Simulation summary

chlorine-covered silicon (001) 2×1 surface, reaction SiH4(g) + Cl* → SiH3* + HCl(g) (exchange with a surface group; the two bonds swap partners) at a surface Si atom, 2.36 nm² cell
functional: RPBE//r²SCAN+rVV10
remark: not checked against measurements; other bonds change too
barrier height referenced to the adsorbed state: 2.51 eV
saddle-point energy relative to the separated reactants: 2.63 eV
activation energy of the reverse reaction starting from the adsorbed products: 1.06 eV

methylated amorphous SiO2 (a model of SiOCH), with 2.8 Si-CH3 and 1.4 OH per nm², reaction O-H* + Hf(MeCp)2Me2 → O-Hf(MeCp)2Me* + CH4 (Hf(MeCp)2Me2 = dimethylbis(methylcyclopentadienyl)hafnium), 1.45 nm² cell
functional: rev-vdW-DF2//r²SCAN+rVV10
remark: r2SCAN+rVV10 missed its lab check on barriers; one patch of a glass that a learned potential made; the slab may have a lower form
surface reaction barrier starting from the adsorbed state: 0.45 eV
E_TS − E(separated reactants): -0.29 eV